Simulation summary

## ordered In₀.₅Ga₀.₅As₀.₅Sb₀.₅ in Pmm2, -1.5% uniaxial strain along [100]
PBEsol results
remark: without LO-TO splitting
top optical phonon: 234 cm⁻¹

## ZrMoN in P4/nmm
PBEsol results
remark: without LO-TO splitting
top optical phonon: 566 cm⁻¹

## KAcSeTe in R3m
PBEsol results
remark: without LO-TO splitting
top optical phonon: 137 cm⁻¹

## Nb3Ru in Fm-3m, at 5 GPa
AM05 results
remark: without LO-TO splitting
top optical phonon: 248 cm⁻¹

## Mg₂ScPd₃ in P4/mmm, -1.5% uniaxial strain along [110]
r²SCAN results
remark: without LO-TO splitting
top optical phonon: 301 cm⁻¹

## Sn5Se3Te2 in C2/m
PET-OMAD-S (machine-learned potential) results
remark: without LO-TO splitting
top optical phonon: 127 cm⁻¹

## MnPd2Pb in Fm-3m, +1.2% biaxial strain in the (001) plane
HSE06 results
remark: without LO-TO splitting
top optical phonon: 160 cm⁻¹

## TaNb₂N in C2/m
PBEsol results
remark: without LO-TO splitting
top optical phonon: 700 cm⁻¹